Q: What does Stillinger-Weber (force field) give for Zn4SSe2Te (Pmm2) (+1.2% shear strain between [100] and [010])?
A: The strain-induced change in total energy is 0.264 meV atom⁻¹ and the shearing stress is 0.298 GPa.

Task: estimate the PBEsol result for Ga₄As₂BiP (I4̄) (+0.8% isotropic strain within the (110) plane).
Answer: strain-induced change in total energy 1.228 meV atom⁻¹ and mean in-plane stress (negative in compression) 1.038 GPa